compound, space group, method, remark, ΔEf [eV/atom], measured
In2NAs, Pmn21, SevenNet-l3i5 (machine-learned potential), -, 0.08, -
β-gallium oxide, No. 12, LDA, doubtful: it includes the strain energy of another functional's geometry, -2.14, "formation enthalpy -1089.1 kJ/mol, or -2.2576 eV/atom (β, monoclinic)"
MgCdSe2, P3m1, LDA, doubtful: it includes the strain energy of another functional's geometry, -0.83, -
monoclinic ZrSe2 (zirconium diselenide), No. 14, rev-vdW-DF2, doubtful: it includes the strain energy of another functional's geometry, -1.28, -